Formula	Space group	Method	Result
Hf8B4O3	R-3m	DFT (r2SCAN)	area-averaged γ of the equilibrium crystal shape (ECS) 1.89 J m⁻²; Wulff shape flatness 1; Wulff shape elongation 1.06; equilibrium crystal shape (ECS) sphericity Ψ 0.89; energy of formation of a 5 nm nanocrystal -1.263 eV atom⁻¹
Hf2CuSi2PSe	P4/nmm	r2SCAN+rVV10	area-averaged γ of the equilibrium crystal shape (ECS) 0.74 J m⁻²; percentage of total facet area from the dominant form in the equilibrium morphology 71 %; Wulff shape flatness 5.25; Wulff shape elongation 1; equilibrium crystal shape (ECS) sphericity Ψ 0.62; energy of formation of a 5 nm nanocrystal -0.755 eV atom⁻¹